When LuSi in P21/m, No. 11 is calculated with PBEsol, the K0 is 104 GPa. When the MgSe4SiTl2(100) surface in I-42m, No. 121 (4.0 Å film) is calculated with AM05, the surface formation energy is 0.20 J m-2.